DFT results

HfTaW [Imma]
functional: r2SCAN meta-GGA
absorption of a small sphere in water (400 to 700 nm): 9.3 μm²/μm³
absorption of a small sphere in water (700 to 1350 nm): 4.7 μm²/μm³

YbMg [Pm-3m]
functional: r2SCAN meta-GGA
absorption of a small sphere in water (400 to 700 nm): 31 μm²/μm³
absorption of a small sphere in water (700 to 1350 nm): 5.7 μm²/μm³

HfAu2Zn [P4/mmm]
functional: r2SCAN meta-GGA
absorption of a small sphere in water (400 to 700 nm): 23 μm²/μm³
absorption of a small sphere in water (700 to 1350 nm): 3.9 μm²/μm³

AgAu2Te4 [I41/a]
functional: r2SCAN+rVV10
absorption of a small sphere in water (400 to 700 nm): 18 μm²/μm³
absorption of a small sphere in water (700 to 1350 nm): 4.9 μm²/μm³

ordered ZnGa0.8Al0.2 [Pmmn]
functional: r2SCAN meta-GGA
absorption of a small sphere in water (400 to 700 nm): 4.6 μm²/μm³
absorption of a small sphere in water (700 to 1350 nm): 1.2 μm²/μm³

V3W3Ge2 [R32]
functional: r2SCAN meta-GGA
absorption of a small sphere in water (400 to 700 nm): 8.9 μm²/μm³
absorption of a small sphere in water (700 to 1350 nm): 3.1 μm²/μm³

La5In [P-62m]
functional: r2SCAN meta-GGA
absorption of a small sphere in water (400 to 700 nm): 13 μm²/μm³
absorption of a small sphere in water (700 to 1350 nm): 3.3 μm²/μm³

Ho7Co4InGe12 [P4/m]
functional: r2SCAN meta-GGA
absorption of a small sphere in water (400 to 700 nm): 12 μm²/μm³
absorption of a small sphere in water (700 to 1350 nm): 4.7 μm²/μm³